DFT results

Task: estimate the r2SCAN result for O guest atoms at the symmetric (10-11)[1-210] tilt boundary of hcp Ru (solute in interstitial positions, 1.52 per nm² of boundary area).
Answer: shortest O-Ru distance 1.92 Å, Bader charge of the O solute -0.99 e and expansion normal to the boundary, relative to the clean one 0.09 Å